Computed values

[r²SCAN] GaN, Au substitutional on Ga, most stable geometry for each charge state (remark: not checked against measurements): (0/+) level relative to the valence band maximum = 0.52 eV, rate of change with pressure of E_T − E_V for the (+1/0) level = -1 meV/GPa, linear pressure coefficient of E_CBM − ε(+1/0) = 37 meV/GPa